| crystal | symmetry | method | electronic permittivity by r2SCAN |
|---|---|---|---|
| cristobalite-type boron arsenate | I-4, #82 | r2SCAN meta-GGA | 2.89 |
| stannic sulfate | C2/c, #15 | r2SCAN meta-GGA | 2.58 |
| chalcopyrite BeSiAs2 | - | r2SCAN meta-GGA | 9.63 |
| γ-lead tetragermanate | - | r2SCAN meta-GGA | 3.69 |
| Zr3SnO8 | P1, #1 | r2SCAN meta-GGA | 4.70 |
| Mg(BF4)F | C2/c | r2SCAN meta-GGA | 1.81 |
| Mg2HgCdTe4 | I-42m, #121 | r2SCAN meta-GGA | 6.87 |
| Ag2CdSiTe4 | I-4 | r2SCAN meta-GGA | 9.08 |
| Ba3Ga3NbSi2O14 | P321 | r2SCAN meta-GGA | 3.38 |
| Ti3GeO8 | Amm2, #38 | r2SCAN meta-GGA | 6.07 |
| KHg2Cl5 | P2_1/m, #11 | r2SCAN meta-GGA | 3.40 |
| magnesium scandium sulfide thiospinel | - | r2SCAN meta-GGA | 5.74 |
| Rb2NdP5O15 | Cc | r2SCAN meta-GGA | 2.52 |
| titanite (calcium titanosilicate) | C2/c, #15 | r2SCAN meta-GGA | 4.12 |
| Ba4Lu6O13 | Iba2, #45 | r2SCAN meta-GGA | 3.89 |
| Ca3Ti2O7 | I4/mmm, #139 | r2SCAN meta-GGA | 4.95 |